{"compound": "monoclinic hafnia", "space_group": "No. 14", "system": "nearest-neighbor Hᵢ–Hᵢ pair, charge +1, spin 1/2, about C1 symmetry, nucleus: O with 4 Hf at 2.12 to 2.28 Å, 2.13 Å from the atom with the most spin", "method": "r2SCAN on HSE06 geometries", "remark": "this charge is never the stable one", "¹⁷O nuclear quadrupole coupling e²Qq/h [MHz]": -0.38, "net unpaired spin inside the atomic Voronoi polyhedron [electrons]": 0.080}